Simulation summary

Formula, Symmetry, System, Method, Remark, Result
vacancy-ordered double perovskite cesium hexabromotellurate(IV), -, "temperature: 600, bands: hse06, doping: 21", "Boltzmann transport at a constant relaxation time (r2SCAN's bands fitted to HSE06's, with spin-orbit coupling)", -, "S (n-type, 10²¹ cm⁻³, 600 K, constant τ) -61 μV K⁻¹; m*_cond (n-type, n = 10²¹ cm⁻³, T = 600 K) 0.80 mₑ; Fermi surface complexity factor at an electron concentration of 10²¹ cm⁻³ and 600 K 1.5; maximum n-type power factor at 600 K (τ = 10 fs) 25.8 μW/(cm K²); (S²σ)_max for electron doping along the highest-PF axis (CRTA, τ = 10 fs, T = 600 K) 25.8 μW/(cm K²); best-to-worst-axis S²σ ratio at 600 K, at the electron concentration that maximises the best-axis S²σ 1.0"
ordered Mg0.5Cd0.5Sb, P2_12_12_1, temperature: 300, r2SCAN meta-GGA, -, lattice contribution to the c-axis thermal conductivity at 300 K from Boltzmann transport theory at the r2SCAN level 1.87 W/(m·K)
ordered Rb0.5Na0.5AlC2N4, P2_12_12, -, r2SCANh, -, theoretical density 2.80 g cm⁻³; decomposition energy (negative if stable) 44 meV per atom
ZnTi2N, P6_3/mmc, spin-orbit: if heavy, r2SCAN meta-GGA, -, "minimum over directions of the phonon-limited resistivity ρ at 300 K (r2SCAN, with SOC correction if any) 28.37 μΩ-cm; resistivity along the most resistive direction divided by that along the least resistive (r²SCAN, any spin-orbit correction included) 2.20; ρph(77 K) from Ziman's formula (r2SCAN, with any SOC correction) 5.39 μΩ-cm; r2SCAN phonon-limited temperature coefficient of resistivity α at 300 K with any correction for spin-orbit coupling 0.384 % per K; Drude relaxation time at 300 K 10.6 fs; intraband plasma energy at the r2SCAN level 3.65 eV"
V4CeO12(101) surface, Pbcn, -, r2SCAN meta-GGA, -, surface formation energy 0.32 J m⁻²
GeTa5N4, P-6m2, -, r2SCAN meta-GGA, -, Fermi velocity (RMS average) 4.39 10⁵ m/s; a-axis plasma frequency 3.62 eV; plasma frequency for light polarized along b 3.62 eV; c-axis plasma frequency 0.73 eV
InLa2H, P4/nmm, spin-orbit: if heavy, r2SCAN with the coupling to phonons, relaxed again to a volume 9% larger than its try's, "Sommerfeld coefficient γ (r2SCAN, SOC-corrected where applicable) 4.20 mJ/(mol K²)"
Mo2Nb, I4/mmm, -, r2SCAN meta-GGA, -, volume per atom 16.4 Å³ per atom
BeAl10O16, R3m, -, r2SCAN meta-GGA, -, B0 215 GPa
Sn4CaTe5, Cmmm, -, r2SCAN+rVV10, -, magnetic moment 0.00 μB/atom
W6OsPt, Pm-3, -, r2SCAN meta-GGA, -, volume per atom 15.6 Å³ per atom
CdCl2-type manganous chloride, -, -, r2SCAN+U+rVV10, -, largest atomic magnetic moment 4.50 μB; Js 0.00 T; E(lowest non-FM order) − E(FM) -1 meV per magnetic atom